Ir substituting for Ti in TiSi2 in P3212 (1 in 9) was studied in r2SCAN+SOC (remark: doubtful: it includes the strain energy of another functional's geometry), where its substitutional energy equals 0.4 eV.

Within HSE, Cd_In in YTl2InBr6 in R3 (1 in 4) (remark: doubtful: it includes the strain energy of another functional's geometry) is found to have a substitutional energy of 1.1 eV.

Bi_In (next to 2 In and 10 Sr) in Sr7In3O2 in P2/m (1 in 6) was studied in r2SCAN+SOC (remark: doubtful: it includes the strain energy of another functional's geometry), where its substitutional energy equals -0.7 eV.

Si_N (site 3 of 7) in Y3Sc4N7 in Imm2 (1 in 14) was studied in GGA-PBEsol, where its substitutional energy equals 5.5 eV.

Within r2SCAN+D3(BJ), Sb substituting for Al (6-fold site) in Cu2Al3 in P-3m1 (1 in 18) (remark: doubtful: it includes the strain energy of another functional's geometry) is found to have a substitutional energy of 1.9 eV.

Zn_Al (4-fold site) in Sr2Pt4CuAl3 in P-4m2 (1 in 12) was studied in GGA-PBEsol, where its substitutional energy equals 0.7 eV.

O_S (next to 2 Cu and 2 Ge) in Cu2GeS3 in Imm2 (1 in 15) was studied in r²SCAN, where its substitutional energy equals -0.8 eV.

Within AM05, C_N in B5N4P in I-4 (1 in 16) (remark: doubtful: it includes the strain energy of another functional's geometry) is found to have a substitutional energy of 3.6 eV.